{"formula": "Ba4FeTaO8 (barium iron tantalum oxide)", "sg": "Cmmm", "xc": "r²SCAN+U", "shear modulus [GPa]": 53, "Young's modulus [GPa]": 137}
{"formula": "YSc(BO3)2", "sg": "R-3", "xc": "r²SCAN+rVV10", "net magnetic moment [μB/atom]": 0.00}
{"formula": "Hf6CN2", "sg": "P-31m", "case": "(10-12) surface", "xc": "DFT-r2SCAN", "work function [eV]": 3.34}
{"formula": "AgCuHgGeS4", "sg": "I-4", "xc": "r²SCAN+rVV10", "formation energy [eV/atom]": -0.34}
{"formula": "Ba2Al2O5", "sg": "Pbca", "xc": "DFT-HSE06", "net magnetic moment [μB/atom]": 0.00}
{"formula": "ruarsite (RuAsS)", "sg": "P2_1/c", "xc": "r²SCAN+rVV10", "volume [Å³/atom]": 16.1}
{"formula": "Cu3(AsO4)2", "sg": "P-1", "xc": "r²SCAN+U with independent particles and r²SCAN+U's gap, at 589 nm", "birefringence at 589 nm, if that lies below the direct gap": 0.333, "refractive index at 589 nm, if that lies below the direct gap": 2.21}
{"formula": "Ag3Ge (silver germanide)", "sg": "I4/mmm", "case": "gap: HSE06, wavelength: 248, period: 100, width: 30, height: 150", "xc": "Meep, on r²SCAN", "wire grid's extinction ratio at 248 nm [dB]": 16.1, "wire grid's transmittance at 248 nm [%]": 40}
{"formula": "intermetallic Zr2Ni2In", "sg": "P4/mbm", "xc": "r²SCAN, with independent particles", "film's extinction coefficient k at 365 nm": 2.96, "film's refractive index n at 365 nm": 2.43}
{"formula": "ordered Mg0.5Hg0.5O", "sg": "R-3m", "xc": "ensemble Monte Carlo (on r²SCAN's valleys corrected by HSE06)", "maximum drift velocity of electrons [10⁷ cm/s]": 1.59, "field at which electrons reach 90% of their maximum velocity [kV/cm]": 200, "electron mobility along the field by Monte Carlo [cm²/(V s)]": 270, "mean energy of electrons at 300 kV/cm [eV]": 0.180, "mean velocity of electrons over their first 50 nm at 300 kV/cm [10⁷ cm/s]": 1.58, "drift velocity of electrons at 300 kV/cm [10⁷ cm/s]": 1.57}
{"formula": "M-TbTaO4", "xc": "Meep, on r²SCAN with the gap of HSE06", "wire-grid extinction ratio at 193 nm [dB]": 10.2, "wire-grid transmittance at 193 nm [%]": 29}
{"formula": "ScSI", "sg": "Pmmn", "xc": "r²SCAN+rVV10", "bulk modulus [GPa]": 25}
{"formula": "intermetallic Zr3Rh3Ga", "sg": "Cmcm", "xc": "DFT-r2SCAN", "phonon-limited resistivity at 300 K [μΩ cm]": 64.5}
{"formula": "Mn3WO6 (manganese tungsten oxide)", "sg": "R-3", "xc": "DFT-r2SCAN", "strength of the strongest infrared line [km/mol per formula unit]": 2312, "strength per volume of all the infrared lines [km/mol per Å³]": 97.94, "share of the strongest infrared line in the strength of all [%]": 20, "highest vibration at Γ, without the longitudinal shift [cm⁻¹]": 783}
{"formula": "Mg2In3CrS8 (magnesium indium chromium sulfide)", "sg": "R-3m", "xc": "Boltzmann equation in the hybrid HSE06", "share of the lattice thermal conductivity that is tunnelling between modes at 300 K by the Boltzmann equation in HSE06 [%]": 4.14, "mean width of the phonons, as a share of their frequency, at 300 K by the Boltzmann equation in HSE06 [%]": 1.68}
{"formula": "intermetallic Ta4Ir5(101) surface", "sg": "I4/mmm", "xc": "DFT-r2SCAN", "surface energy [J/m2]": 3.02}
{"formula": "AlAsO4", "sg": "I-4", "xc": "G0W0 with spin-orbit coupling", "computed band gap [eV]": 8.57}
{"formula": "intermetallic TaRu3", "sg": "Pm-3m", "xc": "DFT-r2SCAN", "net magnetic moment [μB/atom]": 0.00}
{"formula": "Tm2Ni2In", "sg": "P4/mbm", "xc": "anisotropic Eliashberg theory in r²SCAN", "superconducting temperature by anisotropic Eliashberg theory in r2SCAN [K]": 0.0}
{"formula": "Li11ZrAs5 (lithium zirconium arsenide)", "sg": "Cm", "xc": "DD-r²SCANH with spin-orbit coupling", "computed band gap [eV]": 1.56}
{"formula": "MgSc2O4 (magnesium scandium oxide)", "sg": "Imma", "xc": "r²SCAN+rVV10", "bulk modulus [GPa]": 167}
{"formula": "monoclinic SrBiO3", "xc": "DFT-HSE06", "net magnetic moment [μB/atom]": 0.00}
{"formula": "BaRu2O6 (barium ruthenium oxide)", "sg": "P-31m", "xc": "DFT-r2SCAN", "bulk modulus [GPa]": 100}
{"formula": "LiPmTe2 (lithium promethium telluride)", "sg": "R-3m", "xc": "DFT-HSE06", "remark": "4f levels left out", "computed band gap [eV]": 1.36}
{"formula": "Zr4AlC3", "sg": "P63/mmc", "xc": "DFT-r2SCAN", "width of the hyperbolic range of photon energy [eV]": 0.00, "chroma C*": 3, "lightness L*": 74, "redness a*": 3, "yellowness b*": 2, "least plasma energy over polarisations [eV]": 1.62}
{"formula": "Ti5FeSb2 (titanium iron antimonide)", "sg": "I4/mcm", "xc": "r²SCAN, with independent particles", "film's extinction coefficient k at 365 nm": 2.60, "film's refractive index n at 365 nm": 2.61}
{"formula": "Ni2ZnB (nickel zinc boride)", "sg": "C2/m", "xc": "DFT-r2SCAN", "computed band gap [eV]": 0.00}
{"formula": "VMn2Ge3", "sg": "Cmmm", "xc": "DFT-r2SCAN", "largest atomic moment [μB]": 2.70, "magnetisation [T]": 0.42, "size of the spin polarisation at Fermi level [%]": 33}
{"formula": "PrSbTe", "sg": "P4/nmm", "xc": "DFT-PBEsol", "remark": "4f moments left out", "net magnetic moment [μB/atom]": 0.00}
{"formula": "Al2Si4O10(O2)", "sg": "P-1", "xc": "r²SCAN+rVV10", "bulk modulus [GPa]": 56}
{"formula": "intermetallic Fe3Ni(021) surface", "sg": "Cmmm", "xc": "DFT-r2SCAN", "work function [eV]": 4.37}
{"formula": "Sm3GaO6 (samarium gallium oxide)", "sg": "Cmc2_1", "xc": "DFT-r2SCAN", "remark": "without LO-TO splitting", "highest zone-center phonon frequency [cm-1]": 661}